MoCr2VN4 in Pmm2, #25
functional: PW91
DOS near E_F (about ±0.2 eV): 0.531 states/eV per atom